Task: estimate the r2SCAN with HSE06 band edges result for Eu on Ba's site in Ba2ZnO3 (C2/c) (site 8f at 0.24 0.1 0.93).
Answer: (+/0) CTL above the VBM 2.42 eV and (+/0) CTL below the CBM 1.99 eV

Task: estimate the r²SCAN result for the tetragonal BaNi2P4 (101) surface (outermost layer a half-occupied layer of Ba, subsurface NiP).
Answer: γ_surf 0.9 J/m^2

Task: estimate the r²SCAN result for the 4H-Ge (10-11) surface (outermost layer Ge, subsurface Ge and Ge, from the bulk band edges).
Answer: ionization potential (IP) 4.5 eV
When Ge (Fd-3m) is measured, the ionisation energy is 4.9 eV (photoemission threshold).

Q: What does r2SCAN+rVV10 with HSE06 band edges give for a substitutional Sn impurity at the As site in cubic As4Se8Si (F-43m, cubic) (in the growth that favours it most)?
A: The formation energy in the +1 charge state with the Fermi level at the valence band maximum is -0.15 eV, the formation energy in the 0 charge state with the Fermi level at the valence band maximum is 0.42 eV and the formation energy in the -1 charge state with the Fermi level at the valence band maximum is 1.13 eV.